DFT results

DFT-LDA run on rhombohedral ordered Sc₀.₈Al₀.₁In₀.₁N (R-3m) (remark: doubtful: it includes the strain energy of another functional's geometry) finished: energy of formation = -2.02 eV/atom